Calculated properties

single W adatom on the Ru(0001) surface whose outermost layer is one-quarter Cr by transition-state theory on PBEsol (remark: not checked against measurements; the added element's arrangement is assumed) => adatom hop rate per path along the easy diffusion direction at 25 °C 0.14 s⁻¹, adatom hop rate per path along the easy diffusion direction at 100 °C 66 s⁻¹, adatom hop rate per path along the easy diffusion direction at 250 °C 72000 s⁻¹, adatom hop rate per path along the easy diffusion direction at 400 °C 3.4e+06 s⁻¹
Co/Al(111) (single adatom, 3% biaxial tensile strain) by transition-state theory on r2SCAN+rVV10 (remark: not checked against measurements; the adatom is metastable, as it's lower once it enters or rearranges the surface; it's partly embedded in the top layer; the prefactor is assumed, and may be tenfold off) => adatom hop rate per path along the easy diffusion direction at 25 °C 3.4e+07 s⁻¹, adatom hop rate per path along the easy diffusion direction at 100 °C 4.9e+08 s⁻¹, adatom hop rate per path along the easy diffusion direction at 250 °C 1.1e+10 s⁻¹, adatom hop rate per path along the easy diffusion direction at 400 °C 6.6e+10 s⁻¹